First-principles data

an O vacancy near the interface of GeO2 on Ge(111), 3.0 Å into the amorphous GeO2 from interface 1, at a site bonded to 2 Ge / HSE06 (remark: one site in one model; this method missed its lab check) / isotropic part of the 73Ge hyperfine tensor at the atom with the largest spin, charge state +1: -564.1 MHz
neutral hydrolysis in water of the Si–C linkage in SiF3–CH2F (cluster model of a low-k film as made or after plasma exposure), 3 additional explicit water molecules, pure water, associative mechanism / DLPNO-CCSD(T)/CBS//B3LYP-D4 plus ωB97M-V/SMD solvation (remark: this method missed its lab check; the change with temperature is unreliable) / per-bond log10 TST rate (rate in s⁻¹) in water alone at T = 80 °C: -10.0 / per-bond log10 TST rate (rate in s⁻¹) in water alone at T = 160 °C: -7.3